Computed values

| Compound | Space group | System | Theory | Remark | Result |
|---|---|---|---|---|---|
| indium gallium oxide (amorphous, 1 In per 5 Ga) | - | In atom (bonded to 4 O and 1 H; to 4 O without the defect; 2.02 Å from the defect) at interstitial H (charge -1; as H on metal; nearest metals Ga at 1.6 Å, In at 2.0 Å, In at 3.3 Å, Ga at 3.4 Å and Ga at 3.5 Å) | LAK on r2SCAN geometries | such values missed their lab check, which had only other elements; a learned potential made the glass; usually not the lowest form at this charge | ¹¹⁵In nuclear quadrupole coupling constant (C_Q) -281 MHz |
| HfZrO4 | Pc | Si-W pair (Si_Hf–W_Hf), ordered alloy, lowest-energy configuration for each charge state | HSE06 | not checked against measurements | relaxation volume ΔV_rel of the 0 charge state -0.4 Å^3 |
| amorphous In-Ga-Zn oxide (In:Ga:Zn = 1:1:4) | - | O atom (bonded to 1 Ga and 2 Zn; 1.94 Å from the defect) at interstitial H (charge -1; as a hydroxyl; nearest metals Zn at 2.5 Å, Zn at 2.5 Å, Zn at 2.5 Å, Zn at 2.8 Å and Ga at 3.2 Å) | r2SCAN | not checked against measurements; a learned potential made the glass; it may ionize in a larger cell; metals trap two of the electrons, and in HSE06 such forms are almost never as stable as charge +1; without the cell's charged background, about 0.2 eV higher per unit of positive charge; with the core hole its sign may differ | initial-state O 1s core-level binding energy shift relative to the O average in the defect-free film 0.22 eV; change in the atom's initial-state O 1s binding energy on introducing the defect 0.19 eV |
| hydroxylated monoclinic HfO2 (-111) with terminal and bridging OH densities of 2.3 and 2.3 nm⁻² respectively | - | reaction O-H* + NbF5 → O-NbF4* + HF (first ligand exchange), lateral cell size 1.31 nm² | HSE06-D3(BJ)//r2SCAN+rVV10 | not checked against measurements; other bonds change too | ΔE_ads of the pre-reaction complex (negative when bound) -3.52 eV |
| 4H-SiC(0001), with one H on each top Si atom | - | etch step (*C)3Si• + CCl4(g) → (*C)3SiCl + CCl3(g) (the dangling bond taking Cl from CCl4), 0.98 nm² cell | rev-vdW-DF2//r2SCAN+rVV10 | not checked against measurements; on the hexagonally stacked one of this polytype's two terraces | energy of reaction for infinitely separated reactants and products -1.80 eV; adsorbed product complex energy with respect to the isolated reactants -2.08 eV; energy required to desorb the volatile reaction product 0.27 eV |
| clean Rh(111) | - | ordered monolayer of the carboxylic acid C5H10O2 (R-COOH → RCOO* + ½ H2, R = butyl), 4.6 × 10¹⁴ molecules/cm², 2 per cell | rev-vdW-DF2 | - | no. of gauche bonds in tails 0 per cell; average number of bonds to the surface 2 per molecule; average adsorbate–substrate bond length d(O–Rh) 2.08 angstrom |
| OH-terminated anatase TiO2(001) (4.7 terminal OH nm⁻²) | - | Ti atom (in C4H13N2OTi; bonded to O and 2 N, and to O of the surface) of the adsorbed product of the step O-Ti(NMe2)3* + OH → O-Ti(NMe2)2(OH)* + NMe2 (earlier: Ti(NMe2)4 binds at O-H and loses NMe2 as HNMe2), areal coverage of 0.78 per square nanometer | PBEsol ΔSCF on r2SCAN+rVV10 geometries | not checked against measurements; the real surface's full reconstruction is left out; the product may have lower forms; less sure for a transition metal in a compound | core-level Ti 2p3/2 binding-energy shift (relative to Ti bonded to 4 N in gaseous Ti(NMe2)4) 0.86 eV |
| gaseous Cu(CO)2 | - | name: dicarbonylcopper | G0W0@ωB97X-D3(BJ)//ωB97X-D3(BJ) | not checked against measurements | binding energy of occupied level 13 counted down from the HOMO, degenerate levels counted once 19.3 eV; binding energy of occupied level 14 counted down from the HOMO, degenerate levels counted once 34.6 eV |